DFT-HSE06 predicts that a neutral Ga-on-Li antisite defect in GaZn2LiSe4 (I-42m) (supercell size: 40 atoms, reference: pure elements) (remark: doubtful: it includes the strain energy of another functional's geometry) has a defect formation energy of 3.49 eV.
DFT-HSE06 predicts that a neutral Zn vacancy in Cd2Zn2S3Se (Amm2) (32-atom cell, from the pure elements) (remark: doubtful: it includes the strain energy of another functional's geometry) has a defect formation energy of 4.97 eV.
WC gives the (101) surface of CaWO4 (I41/a) (9.5 Å film) a calculated minimum direct energy gap of 4.117 eV.
DFT-r2SCAN gives a (100)-oriented surface of PdRhFe (P4/nmm) (5.4 Å thick) a net magnetization of 1.51 μB/atom.